Computed values

Calculations on the [CeBr(H₂O)₈]³⁺ complex in water (tricapped trigonal prismatic, singlet) with B3LYP-D4/C-PCM with no outer waters yield a highest harmonic wavenumber of 3820 cm-1.